1. O vacancy near the interface in HfO2/SiO2/Si(110), 1.9 Å deep in a-SiO2 from interface 1 with the top (110) surface of Si, 2-fold Si-coordinated site: HISS (remark: one site in one model; a metastable level in HSE06; a nearby site is lower; a lower state of another sort isn't counted; the defect moves or rebonds away from this site; not converged with the cell's size; the same calculation in HSE06 missed its lab check) thermodynamic transition level ε(+2/+1) relative to the Si valence band maximum 0.66 eV
2. Si vacancy near the interface of nitrided SiO2 on Si(110), Δz = 8.4 Å into Si from interface 1, site with coordination 4 (all Si): TASK (remark: one site in one model; the same calculation in HSE06 missed its lab check) thermodynamic transition level ε(0/-1) relative to the Si valence band maximum 0.61 eV, thermodynamic transition level ε(-1/-2) relative to the Si valence band maximum 0.62 eV